With r2SCAN+SOC, we obtain for a substitutional Sr impurity at the Y site in YCu2Ga2 (space group I4/mmm) (site fraction 1/5) (remark: doubtful: the average over energy may be far from the value at the Fermi level itself, and can even change the other way) an electronic density of states near the Fermi level (within about 0.4 eV) of 0.461 states/eV per atom.
Calculations on Zr2PtPdCu2In2 (space group P-4m2) with HSE12 yield an electronic density of states near the Fermi level (within about 0.4 eV) of 0.270 states/eV per atom.
Calculations on a (001) film of HfVO4 (approximately 10 Å in thickness, {110}-oriented in the parent tetragonal frame, selenium in place of the outermost oxygen) with DFT-PBEsol (remark: doubtful: the k-mesh, or the interpolation on it, may be too coarse) yield a total magnetic moment per atom of 0.23 μB/atom.
Calculations on Hf4Nb3C7 (space group C2/m) with SCAN (remark: doubtful: it includes the strain energy of another functional's geometry) yield an enthalpy of formation of -0.94 eV per atom.
With r2SCAN+rVV10, we obtain for the CrFe2Pd8(100) surface (space group C2/m) (thickness t = 13.2 Å) (remark: not the ground state) a calculated band gap of 0.00 eV.
With DFT (r2SCAN), we obtain for the (10-10) surface of NbMo6 (space group R-3) (10.2 Å film) a surface energy per unit area of 3.11 J/m2.
With DFT-PBEsol, we obtain for CsCl-type TiCo an electronic density of states near the Fermi level (within about 0.4 eV) of 1.133 states/eV per atom, a DOS spin polarization near E_F of 11.89 % and a largest atomic spin magnetic moment of 0.768 μ_B.
Calculations on a sheet of BSe (space group R3m) (1L nanosheet) with r2SCAN+D3(BJ) (remark: doubtful) yield a conduction-band effective mass of 0.30 m_e.